Computed values

When Al<sub>4</sub>AsBi<sub>3</sub> (R3m, #160) is calculated with GGA-PBEsol (remark: without LO-TO splitting), the highest phonon wavenumber at q = 0 (without LO–TO splitting) is 340 cm^-1.